{"compound": "Nb2AsP", "space_group": "Imm2", "system": "+1.5% uniaxial strain along [001], other dimensions held", "method": "PBEsol", "energy relative to the unstrained cell [meV/atom]": 2.598, "uniaxial stress, positive in tension [GPa]": 3.703}
{"compound": "ordered GaP0.5As0.5", "space_group": "P-4m2", "system": "[110]–[001] shear strain: +2.25%", "method": "GFN1-xTB (tight binding)", "energy relative to the unstrained cell [meV/atom]": 1.530, "shear stress [GPa]": 0.956}
{"compound": "CdHgTe2", "space_group": "P4/mmm", "system": "-0.75% uniaxial strain along [001]", "method": "PET-OMat-S (machine-learned potential)", "energy relative to the unstrained cell [meV/atom]": 0.365, "uniaxial stress, positive in tension [GPa]": -0.540}
{"compound": "CaCdO2", "space_group": "P4/mmm", "system": "+3.6% isotropic strain within the (001) plane", "method": "LDA", "energy relative to the unstrained cell [meV/atom]": 24.45, "mean in-plane stress, positive in tension [GPa]": 7.955}
{"compound": "Zn2SeTe", "space_group": "P3m1", "system": "+3% uniaxial strain along [0001], other dimensions held", "method": "SevenNet-l3i5 (machine-learned potential)", "energy relative to the unstrained cell [meV/atom]": 6.830, "uniaxial stress, positive in tension [GPa]": 2.662}
{"compound": "TaMo2Cu2Al6", "space_group": "Cm", "system": "+0.8% isotropic strain within the (001) plane", "method": "PET-OMat-S (machine-learned potential)", "energy relative to the unstrained cell [meV/atom]": 0.917, "mean in-plane stress, positive in tension [GPa]": 1.218}
{"compound": "ordered BaZr0.5Ti0.5O3", "space_group": "Fm-3m", "system": "-1.2% axial strain in the [001] direction", "method": "PBEsol", "energy relative to the unstrained cell [meV/atom]": 1.772, "uniaxial stress, positive in tension [GPa]": -3.442}
{"compound": "ordered Mg0.5Zn0.5S0.5Se0.5", "space_group": "P3m1", "system": "+1.6% axial strain in the [0001] direction", "method": "PBEsol", "energy relative to the unstrained cell [meV/atom]": 1.461, "uniaxial stress, positive in tension [GPa]": 1.360}
{"compound": "2H-aluminum nitride", "system": "-2.25% axial strain in the [11-20] direction", "method": "rev-vdW-DF2", "energy relative to the unstrained cell [meV/atom]": 5.696, "uniaxial stress, positive in tension [GPa]": -7.784}
{"compound": "MgZnO2", "space_group": "P4/mmm", "system": "-2.4% uniaxial strain along [110]", "method": "rigid-ion Morse (force field)", "energy relative to the unstrained cell [meV/atom]": 4.651, "uniaxial stress, positive in tension [GPa]": -6.994}
{"compound": "CoNi2Al3", "space_group": "P4/mmm", "system": "-1% isotropic strain within the (001) plane", "method": "EAM (force field)", "energy relative to the unstrained cell [meV/atom]": 1.489, "mean in-plane stress, positive in tension [GPa]": -2.095}
{"compound": "ordered CdSe0.5Te0.5", "space_group": "R3m", "system": "+1% isotropic strain within the (0001) plane", "method": "PBE", "energy relative to the unstrained cell [meV/atom]": 1.411, "mean in-plane stress, positive in tension [GPa]": 0.682}
{"compound": "LaRhSi3", "space_group": "I4mm", "system": "[100]–[001] shear strain: +3.6%", "method": "PET-MAD-S 1.6 (machine-learned potential)", "energy relative to the unstrained cell [meV/atom]": 4.937, "shear stress [GPa]": 2.422}
{"compound": "W3MoS7Te", "system": "sheet, +1.2% biaxial strain in its plane", "method": "PET-OMat-S (machine-learned potential)", "energy relative to the unstrained cell [meV/atom]": 3.956, "mean in-plane stress, positive in tension [N/m]": 1.724}
{"compound": "Pt2Si3", "space_group": "P6_3/mmc", "system": "uniaxial strain ∥ [1-100]: +2%, transverse dimensions constant", "method": "PET-OMat-S (machine-learned potential)", "energy relative to the unstrained cell [meV/atom]": 4.126, "uniaxial stress, positive in tension [GPa]": 3.938}
{"compound": "PbBr2 (lead bromide)", "space_group": "P4_2/mnm", "system": "-1% isotropic strain within the (001) plane", "method": "MACE-MPA-0+D3(BJ) (machine-learned potential)", "energy relative to the unstrained cell [meV/atom]": 0.578, "mean in-plane stress, positive in tension [GPa]": -0.240}
{"compound": "BaSrIrO4", "space_group": "I4mm", "system": "+3% shear strain between [100] and [001]", "method": "PET-OMAD-S (machine-learned potential)", "energy relative to the unstrained cell [meV/atom]": 1.947, "shear stress [GPa]": 1.490}
{"compound": "CoNiSi4", "space_group": "P4/mmm", "system": "-1.2% isotropic strain within the (001) plane", "method": "MACE-MPA-0 (machine-learned potential)", "energy relative to the unstrained cell [meV/atom]": 2.295, "mean in-plane stress, positive in tension [GPa]": -2.325}
{"compound": "Ti5NbN6", "space_group": "C2/m", "system": "+1.5% isotropic strain within the (001) plane", "method": "CHGNet 0.3.0 (machine-learned potential)", "energy relative to the unstrained cell [meV/atom]": 4.084, "mean in-plane stress, positive in tension [GPa]": 4.400}
{"compound": "ordered Mg0.75Zn0.25O", "space_group": "P-43m", "system": "-0.5% isotropic strain within the (001) plane", "method": "PET-OMat-S (machine-learned potential)", "energy relative to the unstrained cell [meV/atom]": 0.214, "mean in-plane stress, positive in tension [GPa]": -0.586}
{"compound": "gamma-silicon nitride", "space_group": "Fd-3m", "system": "+0.8% isotropic strain within the (001) plane", "method": "PBEsol", "energy relative to the unstrained cell [meV/atom]": 1.881, "mean in-plane stress, positive in tension [GPa]": 4.574}
{"compound": "ordered Ga0.5Al0.5P0.5As0.5", "space_group": "Pmm2", "system": "-0.8% axial strain in the [010] direction", "method": "PET-OMAD-S (machine-learned potential)", "energy relative to the unstrained cell [meV/atom]": 0.463, "uniaxial stress, positive in tension [GPa]": -0.866}
{"compound": "zinc-blende ZnS", "system": "+2% axial strain in the [111] direction", "method": "Stillinger-Weber (force field)", "energy relative to the unstrained cell [meV/atom]": 1.535, "uniaxial stress, positive in tension [GPa]": 1.072}
{"compound": "PbCaRu2O6", "space_group": "I-42m", "system": "-1% axial strain in the [100] direction", "method": "MACE-MPA-0 (machine-learned potential)", "energy relative to the unstrained cell [meV/atom]": 0.382, "uniaxial stress, positive in tension [GPa]": -0.987}
{"compound": "kesterite-type CZTS", "system": "+0.8% isotropic strain within the (001) plane", "method": "MACE-MPA-0 (machine-learned potential)", "energy relative to the unstrained cell [meV/atom]": 0.504, "mean in-plane stress, positive in tension [GPa]": 0.490}
{"compound": "ordered Ga0.75Al0.25As", "space_group": "Pmm2", "system": "+1% isotropic strain within the (100) plane", "method": "PET-OMAD-S (machine-learned potential)", "energy relative to the unstrained cell [meV/atom]": 1.938, "mean in-plane stress, positive in tension [GPa]": 1.340}
{"compound": "Pb2SSe", "space_group": "P4/nmm", "system": "-2.4% uniaxial strain along [001]", "method": "PBEsol", "remark": "doubtful", "energy relative to the unstrained cell [meV/atom]": 7.880}
{"compound": "SnGeO4", "space_group": "Pmn21", "system": "+2.25% shear strain between [001] and [100]", "method": "PBE", "energy relative to the unstrained cell [meV/atom]": 1.617, "shear stress [GPa]": 2.056}
{"compound": "BeZnSTe", "space_group": "Cm", "system": "+1.6% isotropic strain within the (001) plane", "method": "MACE-MPA-0 (machine-learned potential)", "energy relative to the unstrained cell [meV/atom]": 3.079, "mean in-plane stress, positive in tension [GPa]": 1.443}
{"compound": "NbVO4", "space_group": "Pmn2_1", "system": "+2.25% axial strain in the [010] direction", "method": "PET-OMat-S (machine-learned potential)", "energy relative to the unstrained cell [meV/atom]": 2.276, "uniaxial stress, positive in tension [GPa]": 2.855}
{"compound": "CrFeB8", "space_group": "P2/m", "system": "-1.2% isotropic strain within the (001) plane", "method": "PBEsol", "energy relative to the unstrained cell [meV/atom]": 4.444, "mean in-plane stress, positive in tension [GPa]": -7.879}
{"compound": "Li2Ca4ZnCd", "space_group": "R-3m", "system": "+1.5% biaxial strain in the (0001) plane", "method": "PET-MAD-S 1.6 (machine-learned potential)", "energy relative to the unstrained cell [meV/atom]": 2.275, "mean in-plane stress, positive in tension [GPa]": 0.859}